orthorhombic hafnium oxide (HfO2) [Pca21, No. 29], substitutional Ta impurity at the Hf site, total spin moment of 2 μB in the -1 charge state and 1 μB in the -2 charge state by HISS + one-dimensional multiphonon theory with HSE06 coupling (remark: one charge is never the lowest (negative U); from an extrapolated curve; such values missed their lab check badly, and real capture can be far faster) → direct multiphonon electron capture cross-section at 300 K, charge state -1 5.7e-21 cm²